crystal & symmetry & method & remark & result \\
\hline
In$_3$GaP$_2$Sb$_2$ & Amm2 & PET-OMAD-S (machine-learned potential) & without LO-TO splitting & highest optical phonon frequency at Γ 288 cm^-1 \\
Ag2HgSiS4 & Pmn21 & HSE06 & - & threshold energy for strong absorption (10 per micrometer) 3.233 eV; optical reflectivity at a wavelength of 589 nm 19.51 %; index of refraction at 589 nm 2.581; optical extinction coefficient at a wavelength of 589 nm 0.056; index of refraction at 193 nm 2.421; optical extinction coefficient at a wavelength of 193 nm 1.198 \\
CaO6Br2 & C2/c & TM & - & computed bandgap energy 3.90 eV \\
MnGe$_4$S$_5$ & I4 & HSE06 & not the ground state & largest atomic spin magnetic moment 4.462 μ_B \\